DFT results

| crystal | symmetry | functional | bulk modulus [GPa] |
|---|---|---|---|
| L12 InMg₃ | Pm3̄m | DFT (PBEsol) | 43 |
| lithium calcium gallium arsenide LiCaGaAs₂ | P3m1 | PBE+D3 | 50 |